crystal	case	theory	remark	result
the aqueous cleavage of the Si-H bond of Si(CH3)3-H (a cluster model of hydrogen-rich SiC or SiCO) by F⁻	3 further explicit waters, etchant at 1 mol/L, an alternative to the lowest path found, associative path	DLPNO-CCSD(T)/CBS//B3LYP-D4 plus ωB97M-V/SMD solvation	this method missed its lab check	largest free energy barrier at 25 °C measured from the reactants or any preceding minimum 124.1 kJ/mol
the aqueous cleavage of the Hf-O bond of Hf(OH)F2-OHf(OH)3 (a cluster model of HfO2) by HF	3 further explicit waters, etchant at 1 mol/L, a path on which the metal first binds the new group	r²SCAN-D4/SMD//B3LYP-D4	this method missed its lab check; the metal has fewer neighbors than in many solids, so may react far more easily than its film; the metal may hold too few waters; ωB97M-V's barriers on metals are below measured ones; forms with a further bridge, which can be much lower, were left out	largest free energy barrier at 25 °C measured from the reactants or any preceding minimum 58.7 kJ/mol; per-bond log10 TST rate (rate in s⁻¹) for 1 M etchant at T = 25 °C 2.5